Computed values

[r²SCAN+U] strontium calcium manganese oxide (Sr6CaMn4O13) (space group P2_1, #4): ΔEf = -2.73 eV/atom
[r²SCAN] AlTaO4 (space group I41/a): Al-site Vzz = 3.49 ×10²¹ V/m², EFG asymmetry parameter η at the Al site = 0.00, absolute value of eQV_zz/h at the aluminum nucleus = 12.4 MHz, highest pure quadrupole resonance frequency of aluminum = 3.71 MHz, Ta-site Vzz = 16.2 ×10²¹ V/m², EFG asymmetry parameter η at the Ta site = 0.00
[r²SCAN] ordered BaGa1.5Al0.5 (space group Fmmm, #69): real permittivity ε′ at 633 nm = 1.8, imaginary relative permittivity (2nk) at 633 nm = 5.1
[r²SCAN+rVV10] Ge4As2Te7 (space group R-3m, #166): electron effective mass in the ab plane = 0.11 m_0, electron m* (∥ c) = 0.66 m_0